Computed values

Compound; Symmetry; Method; Mean density of states in a window of roughly ±0.2 eV centred on E_F [states/eV per atom]
YRu2Zn3; P6/mmm; r2SCAN+rVV10; 0.677